PBEsol predicts that wurtzite magnesium telluride (+3% [1-100] uniaxial strain) has a hole mass (harmonic mean over directions) of 0.436 m_e, an energy relative to the unstrained cell of 2.992 meV/atom and a uniaxial stress, positive in tension of 0.993 GPa.